DFT results

crystal; symmetry; functional; electron effective mass [electron masses]
Tl2TeO3; P3; r2SCAN meta-GGA; 0.67
SrAl2C2; P-3m1, #164; r2SCAN+rVV10; 0.37